{"compound": "gas-phase dissociative electron attachment e⁻ + YCl2(OEt) → YCl(OEt) + Cl⁻", "method": "PBE0-D3(BJ)//ωB97X-D3(BJ)", "remark": "not checked against measurements", "thermochemical threshold energy at 0 K [eV]": 1.69}
{"compound": "amorphous Ga-Zn-O with Ga:Zn = 1:1", "system": "Ga atom (bonded to 4 O; 2.76 Å from the defect) at interstitial H (charge -1; as a hydroxyl; nearest metals Ga at 2.4 Å, Zn at 2.4 Å, Ga at 2.7 Å, Ga at 2.8 Å and Ga at 2.8 Å)", "method": "LAK on r2SCAN geometries", "remark": "such values missed their lab check; a learned potential made the glass; metals trap two of the electrons, and in HSE06 such forms are almost never as stable as charge +1; includes a lasting rearrangement of the glass", "quadrupole coupling C_Q of ⁷¹Ga [MHz]": 16.5}
{"compound": "gas-phase reaction MoCp2 + Si(NH2)4 → MoH(NHSi(NH2)3)Cp2", "system": "second reactant: a molecular model of an amino group; surface modeled: silicon nitride", "method": "ωB97X-D3(BJ)", "Hirshfeld charge on the Mo in the product [e]": 0.49}
{"compound": "gas-phase reaction TiF4(NMe3) → TiF4 + NMe3", "method": "a collision-limit estimate on ωB97M(2)//PBE0-D3(BJ)", "remark": "not checked against measurements", "log10 of an upper bound on the high-pressure rate constant in s⁻¹ (200 °C)": 7.8, "log10 of an upper bound on the high-pressure rate constant in s⁻¹ (300 °C)": 9.6, "log10 of an upper bound on the high-pressure rate constant in s⁻¹ (400 °C)": 10.9}
{"compound": "the gas-phase dissociative electron attachment e⁻ + ZrF4(OMe2) → ZrF3(OMe2)⁻ + F", "method": "r2SCAN-D4//ωB97X-D3(BJ)", "remark": "not checked against measurements", "thermochemical threshold energy at 0 K [eV]": 6.42}
{"compound": "gaseous W(CO)2(NH3)", "system": "name: amminedicarbonyltungsten", "method": "ωB97X-D3(BJ)", "Hirshfeld charge on the W atom [e]": 0.13, "least positive Hirshfeld charge on one carbonyl ligand [e]": -0.24, "most positive Hirshfeld charge on one carbonyl ligand [e]": -0.19, "Hirshfeld charge on the ammine ligand [e]": 0.31, "Hirshfeld spin population on the W atom": 1.77, "lowest Hirshfeld spin population on one carbonyl ligand": 0.05}
{"compound": "gas-phase dissociative electron attachment e⁻ + SiHMeCl → SiHCl + CH3⁻", "method": "B2GP-PLYP-D3(BJ)//ωB97X-D3(BJ)", "remark": "not checked against measurements", "thermochemical threshold energy at 0 K [eV]": 2.51}
{"compound": "amorphous In-Ga-Zn-O (In:Ga:Zn = 1:1:2)", "system": "O atom (neighbours Ga at 1.82 Å (which has 4 O), Ga at 1.86 Å (4 O), Ga at 2.26 Å (6 O); 3.68 Å from the defect) at an O vacancy holding one H (charge +1; as H on metal; the missing O was bonded to 1 In and 2 Zn; nearest metals Zn at 1.8 Å, In at 2.0 Å, Zn at 2.8 Å, Zn at 2.9 Å and Zn at 3.0 Å)", "method": "HSE06 ΔSCF on r2SCAN geometries", "remark": "not checked against measurements; a learned potential made the glass; without the cell's charged background, about 0.2 eV higher per unit of positive charge", "core-level O 1s binding-energy shift (relative to its element's mean in the defect-free film) [eV]": 0.26}